compound & symmetry & system & functional & remark & result \\
\hline
SnZnCaBa & No. 216 & - & DFT (PBEsol) & - & V/N 30.2 Å3/atom \\
Cu5AuIn2 & I4/mmm & on the lattice of Pd5AuIn2 & WC & - & calculated energy band gap 0.00 eV \\
NbIrAgAl & F-43m & - & DFT-LDA & - & lowest zone-center optical phonon frequency (negative if imaginary) 97.00 cm^-1 \\
Cd2SeTe & No. 156 & - & hybrid DFT (HSE06) & - & calculated energy band gap 1.00 eV \\
PbHgS & No. 31 & - & DFT (PBEsol) & - & lowest zone-center optical phonon frequency (negative if imaginary) 10.53 cm^-1 \\
HfScP2 & No. 123 & - & hybrid DFT (HSE06) & - & E_form -1.57 eV/atom \\
MgRbAs & No. 129 & - & DFT (r2SCAN) & - & harmonic mean of the directional hole effective masses 0.655 m_e \\
V2Se2BrCl & No. 6 & - & rVV10 & - & magnetic moment per atom 0.67 Bohr magnetons per atom \\
tetragonal SiS2 & I-42d & - & RS-DDH & - & calculated energy band gap 4.53 eV \\
Hf3SnCGe3 & No. 156 & - & hybrid DFT (HSE06) & - & lowest zone-center optical phonon frequency (negative if imaginary) -32.33 cm^-1 \\
CuGeP2 & No. 122 & - & DFT (PBEsol) & - & bulk modulus K 94 GPa \\
Sr4SnTe5 & I4/mmm & -0.75% uniaxial strain along [001] & DFT (r2SCAN) & - & E_strain 0.559 meV per atom; uniaxial stress (tension positive) -0.660 GPa \\
CdZn3Te4 & No. 38 & - & hybrid DFT (HSE06) & - & calculated energy band gap 1.93 eV \\
AgYSrTe3 & No. 63 & on the lattice of BaYAgTe3 & HSE12s+SOC & - & calculated energy band gap 1.27 eV \\
AlSiCN & No. 156 & +2.4% biaxial strain in the (0001) plane, other dimensions held & DFT-LDA & without LO-TO splitting & highest-frequency Γ mode without LO–TO splitting 755 cm^-1 \\
AgMgCsSe2 & No. 67 & - & DFT (r2SCAN) & - & crystallographic density D_x 4.599 g cm⁻³; nearest-neighbor distance averaged over all atoms 2.755 angstrom; a-axis lattice constant 6.411 angstrom; cell length b 14.74 angstrom; lattice parameter c 6.466 angstrom; ⟨d_NN⟩ (Se site, 3-fold coordination) 2.560 angstrom \\